{"compound": "nonpolar o-phase (Pbcn) HfO₂ (010) film with 6 layers of metal ions and vacuum on both sides", "system": "indexing cell 4.9 Å × 5.7 Å × 5.2 Å, H₂O uptake of 2 per 25 Å² per side", "method": "r2SCAN+rVV10", "remark": "not checked against measurements; it may have no barrier to the lower form; only metastable", "surface stress along the cell's 4.90 Å edge (positive if tensile) [N/m]": 1.33, "surface stress perpendicular to the cell's 4.90 Å edge (positive if tensile) [N/m]": -0.69, "magnitude of the shear surface stress along the cell's 4.90 Å edge [N/m]": 0.15}